First-principles data

orthorhombic zinc silicon nitride
functional: NEVPT2
E(⁴T_1(F)) of Co²⁺: 0.93 eV
energy of the ⁴T_1(⁴P) absorption band of Co²⁺: 2.44 eV

Ag2 Hg1 S2 Se2 Si1 in C2, No. 5
functional: NEVPT2
E(⁴T_1(F)) of Co²⁺: 0.69 eV
energy of the ⁴T_1(⁴P) absorption band of Co²⁺: 2.33 eV